DFT results

Crystal & Space group & Case & Method & Remark & Result \\
\hline
LiFeF4 & I41/amd, no. 141 & - & DFT-PBEsol & not the ground state & largest spin moment on one atom 4.109 μB \\
MgCdS2 & R-3m & +1.5% biaxial strain in the (0001) plane & TASK & - & hole mass (harmonic mean over directions) 0.736 m_e \\